Q: What does r2SCAN give for the recoil ejection of Cl from the surface of initially bare Ge(100), with buckled dimers (p(2×2)), then modified (added HCl: 0.8 per nm²) (kick along the outward normal to the Cl atom, which has 1 Cl-Ge bond to the surface and is outermost, 1.28 nm² cell at 0 K) (remark: Bader's method divides the host's own bonds unreliably)?
A: The average Bader charge on the bonded Ge neighbours prior to recoil is 0.45 e.